Simulation summary

At the r2SCAN meta-GGA level, crystalline Nb on an a-ZrO2 substrate (remark: a learned potential made the glass) shows a separated-electrode WF of 3.688 eV and a rigid work of separation of 3.331 J/m².
At the r2SCAN meta-GGA level, crystalline IrNb on an a-ZrO2 substrate, interfacial oxygen 7 nm⁻² (remark: a learned potential made the glass) shows a separated-electrode WF of 5.168 eV and a rigid work of separation of 3.765 J/m².